Computed values

When a Ga atom (bonded to 4 O; 3.01 Å from the defect) at an O vacancy (charge +2; the missing O was bonded to 1 In and 2 Ga; nearest metals In at 2.0 Å, Ga at 2.7 Å, Ga at 3.0 Å, Ga at 3.2 Å and Ga at 3.7 Å) in low-density a-InGaZnO4 (ρ = 4.75 g/cm³) is calculated with DFT-r2SCAN (remark: not checked against measurements; a learned potential made the glass; includes a lasting rearrangement of the glass; without the cell's charged background, about 0.2 eV higher per unit of positive charge; with the core hole its sign may differ), the initial-state Ga 1s core-level shift (CLS) from the mean Ga binding energy in the defect-free film is -0.05 eV and the initial-state Ga 1s core-level shift (CLS) from the same atom's binding energy in the pristine structure is 0.02 eV.